Computed values

When ordered Sn0.5Ge3.5Hf3 [C2/m, monoclinic] is calculated with r²SCAN (remark: doubtful: it includes the strain energy of another functional's geometry), the formation energy is -0.3 eV atom⁻¹.

We ran r²SCAN on β-tin(IV) nitride [P63/m, hexagonal] and found that its formation energy is 0.2 eV atom⁻¹.

We ran r²SCAN on RuO2 [P42/mnm] and found that its formation energy is -1.2 eV atom⁻¹. In experiments on it, the formation enthalpy is -305 kJ/mol.

We ran LDA on GeSSe [P3m1, trigonal] and found that its formation energy is -0.2 eV atom⁻¹.